Simulation summary

compound  method  remark  Eth (thermochemical, 0 K) [eV]
the gas-phase dissociative electron attachment e⁻ + HfCp2(NH2) → HfCp(NH2) + Cp⁻  PBE0-D3(BJ)//ωB97X-D3(BJ)  not checked against measurements  2.93